Formula, Case, Functional, Hirshfeld charge on each CH group [e], Hirshfeld charge on each C atom that bears no H [e]
gaseous C4H2, name: butadiyne, ωB97X-D3(BJ), 0.04, -0.04